First-principles data

When hexagonal intermetallic Li<sub>2</sub>TlBi (P6<sub>3</sub>/mmc, No. 194) is calculated with HSE06 with spin-orbit coupling, the band gap by HSE06 with spin-orbit coupling is 0.00 eV and the inversion energy by HSE06 (negative if inverted) is -0.47 eV.